## amorphous InGaZnO4 with 6.9 OH groups/nm², surface Zn atom (bonded to 3 O, and to O of the adsorbate; 0.9 Å below the adsorbate-free surface's top heavy atom) beside the adsorbed product of the step O-AlMeCl* + H2O → O-AlCl(OH)* + CH4 (earlier: AlMe2Cl monomer binds at O-H and loses Me as CH4), θ = 0.86 nm⁻²
r²SCAN+rVV10 results
remark: one small patch, and a learned potential made the glass; the surface is metastable, as it has a lower form; the product may have lower forms
shortest Zn-O bond distance: 1.85 Å
length of the longest zinc–oxygen bond: 2.02 Å
Zn(surface)-O(adsorbate) bond distance: 2.19 Å

## ZnO(0001) (wurtzite, hydroxylated, 5.6 bridging OH/nm²), surface Zn atom (bonded to 4 O; 1.3 Å below the adsorbate-free surface's top heavy atom; one of 3 alike) beside reacted GaMe3 (split into C2H6Ga (on O) and CH3 (on Zn)), θ = 0.92 nm⁻²
r²SCAN+rVV10 results
remark: the slab has an unscreened polarization field; other products may be lower
shortest Zn-O bond distance: 1.95 Å
length of the longest zinc–oxygen bond: 2.12 Å